Rh3NiAl4 (P4/mmm)
functional: hybrid DFT (HSE06)
formation energy per atom: -1.19 eV atom⁻¹

In2Al2AsSb3 (R3m)
functional: DFT (r2SCAN)
ρ_calc: 4.923 g/cm^3
mean nearest-neighbour distance: 2.655 angstrom
unit-cell edge length a: 4.413 angstrom
unit cell dimension c: 43.42 angstrom
avg. NN distance at the As site (4 neighbors): 2.595 angstrom

ZrVW₂ (P4/mmm)
functional: hybrid DFT (HSE06)
near-Fermi-level density of states (DOS, window half-width ≈ 0.2 eV): 0.978 states/eV per atom
mean Fermi speed: 4.918 10⁵ m/s
single-crystal elastic constant C11: 235.2 GPa
single-crystal elastic constant C12: 233.3 GPa
single-crystal elastic constant C13: 156.7 GPa
single-crystal elastic constant C33: 272.8 GPa

V₇Cr (I4/mmm), biaxial ε_∥ = +3%, (001) plane
functional: DFT (r2SCAN)
V/N: 13.3 Å³/atom

KCa₂InBr₆ (R3)
functional: hybrid DFT (HSE06)
computed E_g (direct): 4.336 eV

CoNiAgIr (Pmm2), -0.5% uniaxial strain along [010]
functional: DFT (r2SCAN)
near-Fermi-level density of states (DOS, window half-width ≈ 0.2 eV): 0.897 states/eV per atom
mean Fermi speed: 2.677 10⁵ m/s
spin polarisation near the Fermi level: -53.93 %
max. atomic spin moment m_s: 2.150 Bohr magnetons
E(ε) − E(0): 0.213 meV/atom
uniaxial stress (+ tensile, − compressive): -1.256 GPa

ZnIn2O4 (Cmcm)
functional: r2SCAN+D3(BJ)-ATM
formation energy per atom: -1.66 eV atom⁻¹

Cu₂CdSnS₂Te₂ (Fmm2)
functional: hybrid DFT (HSE06)
computed VBM–CBM gap: 0.54 eV

Ca₂CdIn (P4/mmm)
functional: PET-OMat-S (machine-learned potential)
V/N: 28.7 Å³/atom

Fe₃PbSb₂ (P-6m2)
functional: DFT (LDA)
near-Fermi-level density of states (DOS, window half-width ≈ 0.2 eV): 0.974 states/eV per atom
spin polarisation near the Fermi level: -44.16 %
max. atomic spin moment m_s: 2.407 Bohr magnetons

La₂Hf₂O₇ (C2/m)
functional: TM
V/N: 17.8 Å³/atom

SrPd2In (P63/mmc)
functional: WC
remark: doubtful: it includes the strain energy of another functional's geometry
formation energy per atom: -0.63 eV atom⁻¹